Formula	Symmetry	Functional	Remark	net spin moment [μ_B/atom]
CrSi17N24	Pm	r²SCAN	the magnetic order is undecided	0.05
Zr4MoC5	R-3m	GGA-PBEsol	-	0.00
La20Ag3AuS32	I-4	r2SCANh	-	0.00
brannerite-type ZnV2O6	-	r2SCAN+rVV10	-	0.00
La4PdCu3	Pmm2	GGA-PBEsol	-	0.00
ordered InAs0.9375P0.0625	I-43m	r2SCAN+rVV10	-	0.00
Gd7Sc8VO16	R-3m	r²SCAN	the magnetic order is undecided	0.13
Li2CuAlO4	P2/m	r²SCAN	-	0.00